{"formula": "trigonal InGaAs2", "sg": "P3m1", "case": "(11-20)-oriented surface, t_film = 8.4 Å", "xc": "optB88-vdW", "ionization energy [eV]": 5.2}
{"formula": "PtNiGeSi", "sg": "P21", "xc": "GGA-PBE", "density of states within about 0.2 eV of the Fermi level [states/eV per atom]": 0.411}
{"formula": "BiSbSeTe2", "case": "two-dimensional structure", "xc": "rVV10", "remark": "doubtful", "ionization energy [eV]": 5.7}
{"formula": "In4AlSb2As3", "sg": "C2", "xc": "PBE+SOC", "remark": "doubtful: it includes the strain energy of another functional's geometry", "formation energy [eV/atom]": -0.2}
{"formula": "TiVS2", "case": "(010) film, about 12 Å thick (on the ordered crystal's own axes), with Zr for the outermost Ti", "xc": "GGA-PBEsol", "density of states within about 0.2 eV of the Fermi level [states/eV per atom]": 0.672}
{"formula": "rhombohedral Sb2STe2", "sg": "R3m", "xc": "SevenNet-0+D3(BJ) (machine-learned potential)", "remark": "without LO-TO splitting", "highest zone-center phonon frequency [cm-1]": 206}
{"formula": "tetragonal ThCl4", "sg": "I4_1/amd", "case": "(110)-oriented surface, t_film = 9.0 Å", "xc": "HSEsol", "computed smallest direct gap [eV]": 5.456}
{"formula": "orthorhombic WMoTe4", "sg": "Pmmn", "case": "two-dimensional structure, 2 layers thick", "xc": "optB88-vdW", "electron affinity [eV]": 3.3}
{"formula": "monoclinic HfTiS4", "sg": "Pc", "case": "(010)-oriented surface, t_film = 6.2 Å", "xc": "GGA-PBE", "surface energy [J/m2]": 0.2}
{"formula": "monoclinic Ca6Ge2SO", "sg": "C2/m", "xc": "GGA-PBEsol", "bulk modulus [GPa]": 50}
{"formula": "tetragonal BaO2", "sg": "I4/mmm", "case": "(001)-oriented surface, t_film = 6.8 Å", "xc": "r²SCAN", "ionization energy [eV]": 4.6}
{"formula": "filled skutterudite LaRu4P12", "case": "Ru_{i}^0, supercell size: 34 atoms", "xc": "r²SCAN", "largest shift of a host atom [Å]": 0.434}
{"formula": "calcite-type CoCO3", "case": "Ni_{Co}, 1-in-8 replacement", "xc": "GGA-PBEsol", "computed gap between filled and empty levels [eV]": 0.243}
{"formula": "thiospinel LiTi2S4", "case": "S_{Li}^0, supercell size: 28 atoms", "xc": "GGA-PBEsol", "mean outward shift of the defect site's first shell of neighbours [Å]": 0.069, "largest shift of a host atom [Å]": 0.262}
{"formula": "monoclinic Hf3ZrS5Se3", "sg": "Pm", "case": "two-dimensional structure, layer number N = 1", "xc": "HSE06@PBE", "computed band gap [eV]": 1.6}
{"formula": "hexagonal WMoS2Te2", "sg": "P-6m2", "case": "Va_{S}^0, supercell size: 24 atoms", "xc": "PBE+D3(BJ)", "mean outward shift of the defect site's first shell of neighbours [Å]": -0.018, "largest shift of a host atom [Å]": 0.040}
{"formula": "Mg2Zn3O5", "sg": "I-4m2", "xc": "GGA-PBEsol", "shear modulus (Hill average) [GPa]": 42.10, "Young's modulus (Hill average) [GPa]": 114.4, "elastic constant C11 [GPa]": 214.6, "elastic constant C12 [GPa]": 72.25}
{"formula": "RhCuAl4", "sg": "I422", "xc": "PET-MAD-S 1.6 (machine-learned potential)", "lowest optical phonon at the zone centre (negative if imaginary) [cm⁻¹]": 140.1}
{"formula": "CdO", "sg": "Fm-3m", "case": "(001) surface, 16.3 Å film", "measured": "CdO (Fm-3m): mean surface energy = 0.5 J/m² (rough surface enthalpy from heat of dissolution of powder, heat of solution calorimetry)", "xc": "PW91", "remark": "doubtful: it includes the strain energy of another functional's geometry", "surface energy [J/m2]": 0.6}
{"formula": "α-SnS", "case": "(010)-oriented surface, t_film = 4.0 Å", "measured": "SnS (Pnma): electron affinity = 3.65 eV (single crystal, 300 K, XPS and IPES)", "xc": "optB86b-vdW", "electron affinity [eV]": 4.0}
{"formula": "monoclinic ZrSSe", "sg": "C2/m", "case": "two-dimensional structure, 2 layers thick", "xc": "rev-vdW-DF2", "electron affinity [eV]": 5.4}
{"formula": "monoclinic Fe5Ni3B4", "sg": "Pm", "xc": "GGA-PBE", "density of states within about 0.4 eV of the Fermi level [states/eV per atom]": 0.746, "spin polarisation near the Fermi level [%]": -32.03, "largest spin moment on one atom [μB]": 1.995, "energy of mixing from Ni2B and Fe2B in the I4/mcm structure [meV/atom]": 42.86}
{"formula": "In2TeS", "case": "two-dimensional structure", "xc": "MACE-MPA-0 (machine-learned potential)", "formation energy [eV/atom]": -0.4}
{"formula": "rhombohedral CdHgSeTe", "sg": "R3m", "case": "(11-20)-oriented surface, t_film = 6.8 Å", "xc": "GGA-PBE", "mean distance to the nearest neighbour [Å]": 2.703, "distance between the film's outermost nuclei [Å]": 5.133, "shortest distance between two atoms [Å]": 2.633}